First-principles data

At the DFT (PBEsol) level, a (001) slab of CoPdSi2 [P2_1] (t_film = 13.8 Å) shows a surface energy of 1.48 J/m2.
According to PBE+D3(BJ), a (11-20) slab of CuSe2Zn [R3m] (t_film = 3.9 Å) (remark: doubtful: it includes the strain energy of another functional's geometry) has a surface energy of 0.58 J/m2.